Simulation summary

r²SCAN predicts that orthorhombic Cu4Sc2YGe4 [Immm] has an unscreened intraband plasma energy of 3.11 eV, a minimum unscreened plasma energy over polarizations of 2.46 eV, a lowest plasmon frequency of 15.98 eV, a percentage of solar radiation absorbed by an opaque slab of 50 %, a luminous transmittance of a 10 nm thick film of 21 % and a spectral width of the hyperbolic regime of 0.00 eV.

r²SCAN predicts that tetragonal SnPd14Te [P4/mmm] has an unscreened intraband plasma energy of 3.64 eV, a minimum unscreened plasma energy over polarizations of 3.50 eV, a LSPR quality factor −ε′/ε″ (λ = 633 nm) of 0.47, a percentage of solar radiation absorbed by an opaque slab of 32 %, a luminous transmittance of a 10 nm thick film of 24 % and a spectral width of the hyperbolic regime of 0.00 eV.

r²SCAN gives orthorhombic ZnAu2Y6 [Immm] an unscreened intraband plasma energy of 1.74 eV, a minimum unscreened plasma energy over polarizations of 1.45 eV, a lowest plasmon frequency of 12.18 eV, a LSPR quality factor −ε′/ε″ (λ = 633 nm) of 0.35, a percentage of solar radiation absorbed by an opaque slab of 42 % and a luminous transmittance of a 10 nm thick film of 31 %.

r²SCAN gives tetragonal Pt2YCa2 [P4/mbm] an unscreened intraband plasma energy of 2.88 eV, a minimum unscreened plasma energy over polarizations of 2.53 eV, a lowest plasmon frequency of 9.36 eV, a LSPR quality factor −ε′/ε″ (λ = 633 nm) of 0.12, a percentage of solar radiation absorbed by an opaque slab of 46 % and a luminous transmittance of a 10 nm thick film of 33 %.

r²SCAN predicts that tetragonal IrVTi2 [P42/mmc] has an unscreened intraband plasma energy of 3.78 eV, a minimum unscreened plasma energy over polarizations of 3.20 eV, a lowest plasmon frequency of 10.78 eV, a LSPR quality factor −ε′/ε″ (λ = 633 nm) of 0.22, a percentage of solar radiation absorbed by an opaque slab of 36 % and a luminous transmittance of a 10 nm thick film of 16 %.

r²SCAN predicts that orthorhombic PtNi2Y2 [Immm] has an unscreened intraband plasma energy of 3.68 eV, a minimum unscreened plasma energy over polarizations of 3.19 eV, a lowest plasmon frequency of 11.58 eV, a LSPR quality factor −ε′/ε″ (λ = 633 nm) of 0.03, a percentage of solar radiation absorbed by an opaque slab of 42 % and a luminous transmittance of a 10 nm thick film of 23 %.

r²SCAN predicts that Ba2ZnGa4Si3 [P-4m2] has an unscreened intraband plasma energy of 4.72 eV, a minimum unscreened plasma energy over polarizations of 1.30 eV, a lowest plasmon frequency of 12.50 eV, a LSPR quality factor −ε′/ε″ (λ = 633 nm) of 0.01, a percentage of solar radiation absorbed by an opaque slab of 39 % and a luminous transmittance of a 10 nm thick film of 18 %.

r²SCAN gives tetragonal AlNi4Hf2Si3 [P-4m2] an unscreened intraband plasma energy of 4.54 eV, a lowest plasmon frequency of 18.97 eV, a percentage of solar radiation absorbed by an opaque slab of 46 %, a luminous transmittance of a 10 nm thick film of 31 %, a spectral width of the hyperbolic regime of 0.00 eV and an avg. Im ε_inter for λ from 800 to 2500 nm of 27.

r²SCAN predicts that hexagonal Zn3RbF9 [P6/mmm] has an unscreened intraband plasma energy of 2.62 eV, a minimum unscreened plasma energy over polarizations of 2.33 eV, a lowest plasmon frequency of 2.72 eV, an optical transparency window width ΔE above the plasmon of 8.30 eV, a LSPR quality factor −ε′/ε″ (λ = 633 nm) of 0.27 and a percentage of solar radiation absorbed by an opaque slab of 48 %.

r²SCAN gives orthorhombic Sn7Rh2La3 [Cmmm] an unscreened intraband plasma energy of 3.60 eV, a minimum unscreened plasma energy over polarizations of 2.33 eV, a lowest plasmon frequency of 12.90 eV, a percentage of solar radiation absorbed by an opaque slab of 43 %, a luminous transmittance of a 10 nm thick film of 23 % and a spectral width of the hyperbolic regime of 0.00 eV.

r²SCAN predicts that tetragonal Ga3Pt4Ca2Ge [P-4m2] has an unscreened intraband plasma energy of 3.92 eV, a minimum unscreened plasma energy over polarizations of 2.70 eV, a lowest plasmon frequency of 13.78 eV, a LSPR quality factor −ε′/ε″ (λ = 633 nm) of 0.80, a percentage of solar radiation absorbed by an opaque slab of 33 % and a luminous transmittance of a 10 nm thick film of 30 %.

r²SCAN predicts that FeRhPtZn [F-43m] has an unscreened intraband plasma energy of 4.84 eV, a percentage of solar radiation absorbed by an opaque slab of 43 %, a luminous transmittance of a 10 nm thick film of 17 % and an avg. Im ε_inter for λ from 800 to 2500 nm of 20.